Calculated properties

Crystal, Symmetry, System, Theory, "d_min(C–Si) at the defect (64-atom host supercell, 1 k-point) [Å]"
diamond cubic silicon, "Fd-3m, cubic", "substitutional germanium complexed with carbon in an interstitial position, Cs geometry, charge q = +1", RPBE at r2SCAN's lattice, 1.779